First-principles data

Q: What does r²SCAN+rVV10 give for C<sub>14</sub>H<sub>18</sub>CuN<sub>4</sub>O<sub>14</sub> (P-1)?
A: The Bader volume averaged over N sites is 9.1 Å3, the Bader volume averaged over H sites is 3.9 Å3, the Bader volume averaged over Cu sites is 9.6 Å3, the Bader volume averaged over C sites is 8.8 Å3 and the Bader volume averaged over O sites is 16.2 Å3.

Q: What does r2SCAN give for AgLiF<sub>2</sub> (C2/m)?
A: The Bader volume averaged over Li sites is 2.9 Å3, the Bader volume averaged over Ag sites is 16.6 Å3 and the Bader volume averaged over F sites is 12.9 Å3.

Q: What does r²SCAN+rVV10 give for Ni<sub>3</sub>Se<sub>4</sub> (R-3m)?
A: The Bader volume averaged over Ni sites is 11.0 Å3 and the Bader volume averaged over Se sites is 21.8 Å3.

Q: What does r²SCAN+rVV10 give for CeCsSeS (P-6m2)?
A: The Bader volume averaged over Cs sites is 37.9 Å3, the Bader volume averaged over Ce sites is 21.3 Å3, the Bader volume averaged over Se sites is 38.4 Å3 and the Bader volume averaged over S sites is 34.6 Å3.

Task: estimate the r2SCAN result for W<sub>3</sub>Ta (Cmmm).
Answer: Bader volume averaged over Ta sites 15.2 Å3 and Bader volume averaged over W sites 16.7 Å3

Task: estimate the r²SCAN+rVV10 result for CaIn2SnBr6 (R3).
Answer: Bader volume averaged over Ca sites 13.8 Å3, Bader volume averaged over In sites 34.6 Å3, Bader volume averaged over Sn sites 23.6 Å3 and Bader volume averaged over Br sites 40.4 Å3

Q: What does r2SCAN give for Sr2RhIr3As4 (P-4m2)?
A: The Bader volume averaged over Sr sites is 16.9 Å3, the Bader volume averaged over Rh sites is 19.0 Å3, the Bader volume averaged over Ir sites is 21.7 Å3 and the Bader volume averaged over As sites is 17.5 Å3.

Task: estimate the r2SCAN result for Zn<sub>4</sub>Cu<sub>2</sub>Ca (I4/mmm).
Answer: Bader volume averaged over Ca sites 12.7 Å3, Bader volume averaged over Cu sites 14.6 Å3 and Bader volume averaged over Zn sites 16.1 Å3

Q: What does r²SCAN+rVV10 give for Cs<sub>6</sub>I<sub>3</sub>Cl<sub>2</sub>F (C2/m)?
A: The Bader volume averaged over Cs sites is 40.1 Å3, the Bader volume averaged over I sites is 61.0 Å3, the Bader volume averaged over Cl sites is 39.6 Å3 and the Bader volume averaged over F sites is 21.1 Å3.

Q: What does r²SCAN+rVV10 give for Ba<sub>2</sub>Te<sub>3</sub> (P-1)?
A: The Bader volume averaged over Ba sites is 29.7 Å3 and the Bader volume averaged over Te sites is 48.6 Å3.

Task: estimate the r2SCAN result for Sr2Zn2Sb2O (P63/mmc).
Answer: Bader volume averaged over Sr sites 19.7 Å3, Bader volume averaged over Zn sites 16.0 Å3, Bader volume averaged over Sb sites 41.3 Å3 and Bader volume averaged over O sites 15.3 Å3

Task: estimate the r2SCAN result for NbBa<sub>2</sub>Li<sub>3</sub>N<sub>4</sub> (C2/c).
Answer: Bader volume averaged over Li sites 3.4 Å3, Bader volume averaged over Ba sites 25.4 Å3, Bader volume averaged over Nb sites 11.8 Å3 and Bader volume averaged over N sites 20.3 Å3

Q: What does r2SCAN give for LiK<sub>5</sub>Ge<sub>2</sub>O<sub>7</sub> (P2<sub>1</sub>/c)?
A: The Bader volume averaged over K sites is 19.9 Å3, the Bader volume averaged over Li sites is 3.0 Å3, the Bader volume averaged over Ge sites is 8.3 Å3 and the Bader volume averaged over O sites is 18.0 Å3.

Q: What does r2SCAN give for NbMgSc<sub>2</sub>C (P4/mmm)?
A: The Bader volume averaged over Sc sites is 12.9 Å3, the Bader volume averaged over Mg sites is 14.2 Å3, the Bader volume averaged over Nb sites is 34.3 Å3 and the Bader volume averaged over C sites is 16.5 Å3.

Q: What does r2SCAN give for Al<sub>3</sub>FeY<sub>2</sub> (P6<sub>3</sub>/mmc)?
A: The Bader volume averaged over Y sites is 16.7 Å3, the Bader volume averaged over Fe sites is 21.8 Å3 and the Bader volume averaged over Al sites is 20.5 Å3.

Task: estimate the r2SCAN result for PdNi<sub>2</sub>Se<sub>4</sub> (P-1).
Answer: Bader volume averaged over Ni sites 11.7 Å3, Bader volume averaged over Pd sites 16.3 Å3 and Bader volume averaged over Se sites 22.2 Å3